CCSD(T)//ωB97X-D3(BJ) predicts that the reaction Fe(CO)(NO)2(g) → Fe(CO)(NO)(g) + NO(g) (remark: not checked against measurements) has a bond dissociation energy at 0 K of 1.98 eV. HSE06 on r²SCAN geometries predicts that ruthenium on the silicon site at the undissociated screw dislocation in Si in Fd-3m (Burgers vector 1/2⟨110⟩, line along ⟨110⟩, core structure: glide set, reconstructed with a double period, one defect per 15.4 Å of line) (remark: the same calculation in r2SCAN missed its lab check) has a binding energy to the dislocation (positive if they attract, charge 0) of 0.31 eV. r2SCAN meta-GGA predicts that an O atom (bonded to 3 Ga; 2.86 Å from the defect) (the lower in coupling of 2 such) at interstitial H (charge +1; as a hydroxyl; nearest metals Ga at 2.3 Å, Ga at 2.4 Å, Ga at 2.4 Å, Ga at 2.5 Å and Ga at 2.9 Å) in amorphous Ga2O3 (remark: such values missed their lab check; a learned potential made the glass) has a quadrupole coupling C_Q of ¹⁷O of 5.19 MHz and a field-gradient asymmetry η of 0.24. HSE06 ΔSCF on r²SCAN+rVV10 geometries gives a surface Hf atom (bonded to 6 O, and to Cl of the adsorbate; 1.3 Å below the adsorbate-free surface's top heavy atom; one of 4 alike) beside reacted SiMeCl3 (split into CH3Cl2Si (on Hf and O) and Cl (on Hf)) on bare monoclinic HfO2(-111) (coverage 0.76 per nm²) (remark: its lab check passed, but had no case like this; other products may be lower; less sure for a transition metal in a compound) a core-level Hf 4f7/2 binding-energy shift (relative to the substrate's own line) of 0.15 eV. detailed balance with unit sticking on rev-vdW-DF2 gives AlCp adsorbed on Al/Ru-terminated RuAl(110) (remark: this method missed its lab check on binding energies; an adsorbate's ring lies on the surface, and has nearly left its metal) a log10 of the desorption rate constant in s⁻¹ (200 °C) of -13.7, a log10 of the desorption rate constant in s⁻¹ (300 °C) of -8.2 and a log10 of the desorption rate constant in s⁻¹ (400 °C) of -4.4. HSE06 hybrid DFT predicts that O interstitial in amorphous In-Ga-Zn-O (In:Ga:Zn = 4:1:1) (site hosting a peroxo group at defect charge 0, one O neighboring Zn at 2.01 Å and In at 2.21 and 2.65 Å, its partner In at 2.20 and 2.26 Å, Fermi level at the bottom of the conduction band, with respect to 1/2 O2) (remark: a learned potential made the glass; not checked against measurements, and a related check on crystals missed; a single hole may be bound too weakly; one site in one model; includes a lasting rearrangement of the glass) has a formation energy (charge -1) of 0.34 eV. DFT-LDA predicts that layered hexagonal (held flat) GaN with Be on 4.17% of the cation sites and Hf on 4.17% of the cation sites (stress-free, one quasi-random Ga44Be2Hf2N48 cell) (remark: not checked against measurements) has an energy relative to the wurtzite phase of 426.7 meV per formula unit. r2SCAN meta-GGA gives Pd in Fm-3m (tensile loading in the [111] direction, uniaxial stress state) (remark: a lower, probably false magnetic state was set aside; past the first instability in r2SCAN) a stiffness of the softest long-wavelength acoustic wave (at 10% tensile strain) of -5.1 GPa, a stiffness of the softest long-wavelength acoustic wave (at 15% tensile strain) of -14.5 GPa and a stiffness of the softest long-wavelength acoustic wave (at 22.5% tensile strain) of -22.2 GPa. DD-PBE0 on HSE06 geometries gives Li on Al's site next to Ti on Al's site in wurtzite AlN in P63mc (charge +1, spin 1, about C1 symmetry, nucleus: Al with 4 N at 1.86 to 1.89 Å, 1.89 Å from the atom with the most spin) (remark: the ground state is unsure; the sign means little, as η is near 1) a quadrupole coupling eQVzz/h of ²⁷Al of -3.93 MHz. transition-state theory on r²SCAN+rVV10 predicts that the reaction Si-N + CH3OH → Si-OCH3 + H-N of one molecule with one Si-N bond in non-crystalline SiBCN with 8 atom % H (represented by Si28B24N54C8H10) (for one representative 1.75 Å Si–N bond, attacked Si coordinated by 4 N, leaving N by 3 Si, at 99° and 125° to the breaking bond) (remark: not checked against measurements; the glass is a bond-switching model; other bonds change too; the attacked bond doesn't fully break; no tunnelling or back reaction) has a log10 of the prefactor in s⁻¹ (including the zero-point term, 25 °C) of 12.0, a log10 of the prefactor in s⁻¹ (including the zero-point term, 400 °C) of 11.3 and a log10 of the prefactor in s⁻¹ (including the zero-point term, 900 °C) of 11.1. collision theory for hard spheres 5 Å across predicts that the gas-phase insertion ScCp2Cl + SiH2 → Sc(SiH2Cl)Cp2 (remark: not checked against measurements; no saddle was found, and the real rate may be far lower; may be far slower at low pressure) has a log10 of an upper bound on the rate constant in cm³ molecule⁻¹ s⁻¹ (100 °C, high-pressure limit) of -9.4, a log10 of an upper bound on the rate constant in cm³ molecule⁻¹ s⁻¹ (200 °C, high-pressure limit) of -9.3, a log10 of an upper bound on the rate constant in cm³ molecule⁻¹ s⁻¹ (300 °C, high-pressure limit) of -9.3 and a log10 of an upper bound on the rate constant in cm³ molecule⁻¹ s⁻¹ (400 °C, high-pressure limit) of -9.2. HSE06 on r²SCAN geometries predicts that a Ga atom (bonded to 5 O; 2.96 Å from the defect) at interstitial H (charge -1; as a hydroxyl; nearest metals Zn at 2.2 Å, Zn at 2.5 Å, Ga at 2.7 Å, Ga at 2.8 Å and Ga at 3.0 Å) in a-GaZnO (Ga:Zn = 1:1) (remark: such values missed their lab check; a learned potential made the glass; metals trap two of the electrons) has a quadrupole coupling C_Q of ⁷¹Ga of -20.4 MHz. DD-r²SCAN predicts that the silicon vacancy complexed with interstitial hydrogen in β-Si3N4 (spin-polarized, total moment 0 μB at charge state -1 and 1 μB at charge state -2, not the lowest-energy structure but a metastable one at charge state -1) (remark: a lower electronic state was found; one charge is never the lowest (negative U); such values missed their lab check) has an emission width at 0 K (electron capture at charge -1) of 0.52 eV. r²SCAN with semicore states predicts that a Zn atom (bonded to 5 O at 2.00 to 2.23 Å) in a-InZnO (In:Zn = 1:2) (defect-free, melt-quenched sample 4) (remark: such values missed their lab check; a learned potential made the glass) has a quadrupole coupling C_Q of ⁶⁷Zn of 11.7 MHz. RPBE//rev-vdW-DF2 gives the dissociation Si3H8* → SiH3SiHSiH3* + H* on the mixed Ru/Si-terminated RuSi(110) surface (CsCl structure) precovered with 2.1 tmm per nm² (0.97 nm² cell, tmm: trimethylenemethane) (remark: the barrier may be far too high, as the path may not begin at the reactant's lowest pose) an energy of the transition state relative to the gas-phase reactant of -0.62 eV. r2SCAN meta-GGA predicts that boron on the silicon site complexed with a carbon antisite on the silicon site in 4H-SiC (4H polytype, charge 0, C1 symmetry, atom: the defect's B, with 3 C as neighbours) (remark: further local modes may be missing) has an on-site force constant (stiffest axis, with all other atoms held) of 22.8 eV/Å², an on-site force constant (middle axis, with all other atoms held) of 22.2 eV/Å² and an on-site force constant (softest axis, with all other atoms held) of 11.9 eV/Å². r²SCAN on HSE06 geometries predicts that carbon on the boron site complexed with carbon on the boron site in cubic BN (charge -1, spin 1/2, about C1 symmetry, nucleus: B with 4 N at 1.49 to 1.59 Å, 2.81 Å from the atom with the most spin) (remark: this charge is never the stable one) has a quadrupole coupling eQVzz/h of ¹¹B of -0.86 MHz and a net spin on the atom (in its Voronoi cell) of 0.004 electrons. PBE0-D3(BJ) on r²SCAN+rVV10 geometries predicts that one Ne atom in LaAlO3 in the amorphous state (remark: not checked against measurements; a learned potential made the glass; in some cells the top is approximate, as no saddle converged) has a barrier to permeation (highest point of the easiest path through the glass, relative to the free gas, median over 5 cells) of 2.00 eV. r²SCAN on r²SCAN+rVV10 geometries gives a free-standing (001) film of 6 cation layers cut from monoclinic (P21/c) Hf0.5Zr0.5O2 (Hf and Zr in alternate planes, 2×1 cell, bare, doped with 2 Lu for Hf and 1 O vacancy per 53 Å² cell, dopants in the middle layers) (remark: not checked against measurements) a solution energy (taking up bixbyite Lu2O3 and giving off monoclinic HfO2) of 0.583 eV per Lu. HSE06 hybrid DFT gives technetium on the titanium site in rutile TiO2 in P4_2/mnm (charge 0, spin 3/2, about D2h symmetry, nucleus: Ti with 6 O at 1.92 to 1.99 Å, 3.57 Å from the atom with the most spin, mean of 4 alike) (remark: not checked against measurements) a quadrupole coupling eQVzz/h of ⁴⁷Ti of -17.0 MHz and a field-gradient asymmetry η of 0.22. r2SCAN meta-GGA predicts that an O atom (bonded to 2 In, 1 Ga and 1 Zn; 2.64 Å from the defect) at an O vacancy (charge +2; the missing O was bonded to 1 In and 2 Ga; nearest metals In at 2.3 Å, Ga at 2.3 Å, Ga at 2.4 Å, In at 2.9 Å and In at 3.4 Å) in amorphous mixed oxide of indium, gallium and zinc in the atomic proportions 3:2:1 (remark: not checked against measurements; a learned potential made the glass; includes a lasting rearrangement of the glass; without the cell's charged background, about 0.2 eV higher per unit of positive charge; with the core hole its sign may differ) has an initial-state O 1s binding-energy shift (relative to its element's mean in the defect-free film) of 0.75 eV and an initial-state O 1s binding-energy shift (relative to the same atom without the defect) of 0.80 eV. TASK gives the O-decorated V_N near the interface between Al2O3 and GaN(0001) (0.9 Å deep in GaN, interface 2, N-face (000-1) GaN/Al2O3) (remark: one site in one model; one charge is only metastable; the same calculation in HSE06 missed its lab check) a transition level above valence band of GaN (+1/-1) of 3.67 eV. HSE06 on r²SCAN geometries gives an In atom (bonded to 5 O; 2.79 Å from the defect) at interstitial H (charge +1; as a hydroxyl; nearest metals Zn at 2.4 Å, Zn at 2.5 Å, In at 2.5 Å, Ga at 2.7 Å and In at 2.7 Å) in amorphous In-Ga-Zn oxide (In:Ga:Zn = 2:1:3) (remark: such values missed their lab check, which had only other elements; a learned potential made the glass; includes a lasting rearrangement of the glass) a quadrupole coupling C_Q of ¹¹⁵In of -235 MHz. LAK on r²SCAN geometries gives a Ga atom (bonded to 4 O at 1.81 to 1.92 Å) in a-InGaO (In:Ga = 1:5) (defect-free, melt-quenched sample 7) (remark: such values missed their lab check; a learned potential made the glass) a quadrupole coupling C_Q of ⁷¹Ga of 17.6 MHz. binary-encounter-Bethe (BEB) theory on G0W0 levels//ωB97X-D3(BJ) predicts that gaseous Al(OH)(Me-amd)2 (name: bis(N,N'-dimethylacetamidinato)(hydroxo)aluminium) (remark: this method missed its lab check) has a peak total electron-impact ionization cross section of 37.1 Å². HSE06 hybrid DFT predicts that lanthanum on the aluminum site in α-Al2O3 in R-3c (minimum-energy configuration at every charge state) (remark: the supercell may bias an open shell's anisotropy; not checked against measurements) has a transition level above the valence band top at a hydrostatic volume change of -1.5% (+1/0) of 0.766 eV, a transition level above the valence band top at a hydrostatic volume change of +1.5% (+1/0) of 0.793 eV, a transition level above the valence band top at -2% biaxial strain in the (001) plane (+1/0) of 0.817 eV, a transition level above the valence band top at +2% biaxial strain in the (001) plane (+1/0) of 0.549 eV, a transition level above the valence band top at -1% strain under uniaxial stress along [100] in the most favourable orientation (+1/0) of 0.807 eV and a transition level above the valence band top at +1% strain under uniaxial stress along [100] in the most favourable orientation (+1/0) of 0.767 eV. r²SCAN on r²SCAN+rVV10 geometries predicts that one Kr atom in amorphous Al2SiO5 (at one cell's lowest site, centred 2.55 Å from the nearest atom of the undisturbed glass, closest contact Kr to O 2.78 Å) (remark: not checked against measurements; a learned potential made the glass) has a solution energy (from the free gas, negative if bound) of 0.71 eV. HSE06 on r²SCAN+rVV10 geometries gives Ba-doped monoclinic Hf0.5Zr0.5O2 (P21/c) with Ba on 6.25% of cation sites and charge-compensating vacancies on 3.12% of O sites (lattice-matched to the polar phase's (001) plane under +2% biaxial strain, own minimum-energy orientation, cation disorder from a single Hf15Zr15Ba2O62 SQS) (remark: not checked against measurements) an energy relative to the polar Pca21 film of -46.2 meV per formula unit. r2SCAN meta-GGA gives the 12 O atoms (those within 4 Å of the defect) at interstitial H (charge -1; as H on metal; nearest metals Ga at 1.6 Å, Ga at 1.9 Å, Zn at 3.1 Å, In at 3.1 Å and Ga at 3.4 Å) in amorphous mixed oxide of indium, gallium and zinc in the atomic proportions 2:1:2 (remark: not checked against measurements; a learned potential made the glass; usually not the lowest form at this charge; includes a lasting rearrangement of the glass; without the cell's charged background, about 0.2 eV higher per unit of positive charge) a mean initial-state O 1s binding-energy shift (relative to the same atoms without the defect) of 0.04 eV. r2SCAN meta-GGA predicts that nitrogen vacancy near the Si3N4/GaN(1-100) interface (a-Si3N4 side, 5.2 Å from interface 2, site with 3 Si nearest neighbors) (remark: one site in one model; the same calculation in HSE06 missed its lab check) has an effective correlation energy U (charge 0) of -0.08 eV. r2SCAN meta-GGA gives an O atom (bonded to 2 In and 1 Zn; to 3 In and 1 Zn without the defect; 3.00 Å from the defect) at interstitial H (charge +1; as a hydroxyl; nearest metals In at 2.6 Å, In at 2.6 Å, Zn at 2.7 Å, In at 2.8 Å and In at 3.3 Å) in amorphous mixed oxide of indium, gallium and zinc in the atomic proportions 10:1:1 (remark: such values missed their lab check; a learned potential made the glass) a quadrupole coupling C_Q of ¹⁷O of 4.50 MHz and a field-gradient asymmetry η of 0.30. detailed balance with unit sticking on optB88-vdW//rev-vdW-DF2 predicts that Hacac adsorbed on Co/Si-terminated CoSi2(110) (Hacac: acetylacetone (enol)) (remark: the same calculation in rev-vdW-DF2 missed its lab check on binding energies) has a log10 of the desorption rate constant in s⁻¹ (200 °C) of 3.1, a log10 of the desorption rate constant in s⁻¹ (300 °C) of 6.1 and a log10 of the desorption rate constant in s⁻¹ (400 °C) of 8.2.